[hybrid DFT (HSE06)] ZnO, substitutional Sb on the Zn site (SbZn), charge +2, spin 1/2, about C3v symmetry, nucleus: Zn with 4 O at 1.93 to 2.11 Å, 3.31 Å from the atom with the most spin, mean of 3 alike (remark: this charge is never the stable one; the isotropic part lacks core polarization): ⁶⁷Zn A-tensor principal value closest to zero = 0.14 MHz, zinc-67 hyperfine interaction along the principal axis of intermediate coupling strength = -0.78 MHz, ⁶⁷Zn HFC tensor eigenvalue of greatest magnitude = -0.79 MHz
[hybrid DFT (HSE06)] InGaZnO4 (P2/m), Al on Zn's site next to a vacancy of Zn, Ga and Zn ordered in rows, charge 0, spin 1/2, about C1 symmetry, nucleus: Zn with 4 O at 1.97 to 2.00 Å, 2.0 Å from the atom with the most spin (remark: this charge is never the stable one; the isotropic part lacks core polarization): ⁶⁷Zn A-tensor principal value closest to zero = -14.1 MHz, zinc-67 hyperfine interaction along the principal axis of intermediate coupling strength = -14.4 MHz, ⁶⁷Zn HFC tensor eigenvalue of greatest magnitude = -17.4 MHz